DFT results

- tetragonal HfZrSn2S8(100) in I-4m2, #119, 12.5 Å thick layer: r²SCAN ionization potential 6.26 eV